Simulation summary

HSE06 run on calcium wolframate (CaWO4) [I41/amd], (100) surface plane, 3.7 Å slab finished: theoretical electronic band gap = 6.1 eV
r²SCAN run on HfSSe [C2/m] finished: theoretical electronic band gap = 1.0 eV
HISS run on (001)-oriented PdAg2 surface [Pnma], 4.5 Å slab finished: theoretical electronic band gap = 0.0 eV
HSE06+D3(BJ) run on Zr2Sn3S5Se5 [Cm], 2D form, number of layers: 1 finished: theoretical electronic band gap = 0.9 eV
HISS run on (100)-oriented TiTa2Nb2 surface [C2/m], 13.4 Å slab finished: theoretical electronic band gap = 0.0 eV
HSE06 run on (100)-oriented In2PAs surface [Pmn21], 10.6 Å slab finished: theoretical electronic band gap = 1.5 eV
HSE06 run on (100)-oriented HfSn2GeO8 surface [Cmmm], 9.9 Å slab finished: theoretical electronic band gap = 2.8 eV
HSE06+D3(BJ) run on VSn2S2Se4 [Cm], sheet, 2 layers (remark: doubtful) finished: theoretical electronic band gap = 0.2 eV
r²SCAN run on Cd6Sn2S4Te3Se [Fmm2] finished: theoretical electronic band gap = 0.0 eV
HISS run on Zr3Ta2C5, slab model of the (100) surface, ~14 Å thick ({211} of the parent cubic lattice), outermost Ta replaced by Cr finished: theoretical electronic band gap = 0.0 eV
HSE06 run on AlGaGe4Sb2 [I-4] finished: theoretical electronic band gap = 0.5 eV
HSE06 run on Ta5Mo4Co [P4/mmm], (110) surface, 4.5 Å film finished: theoretical electronic band gap = 0.0 eV